Computed values

Compound & Symmetry & System & Method & Remark & Quadrupole coupling eQVzz/h of ⁹¹Zr [MHz] \\
\hline
monoclinic ZrO$_2$ & P2$_1$/c, no. 14 & nearest-neighbor $\mathrm{Ca_{Zr}}$–$\mathrm{Ta_{Zr}}$ pair, charge -2, spin 1/2, about C1 symmetry, nucleus: Zr with 7 O at 1.98 to 2.34 Å, 3.9 Å from the atom with the most spin & DD-PBE0 on HSE06 geometries & not checked against measurements & -33.5 \\